Simulation summary

a regular Si-Si bond with added H near the interface of SiO2 on Si(001) (model 2), 1.9 Å into the Si from interface 1; TASK (remark: one site in one model; the passivant doesn't stay bonded at the defect; the defect moves or rebonds away from this site; includes a wider rearrangement of the stack; the same calculation in HSE06 missed its lab check); thermodynamic charge-state transition energy (+1/0) from the top of the silicon valence band 0.53 eV; thermodynamic charge-state transition energy (0/-1) from the top of the silicon valence band 0.67 eV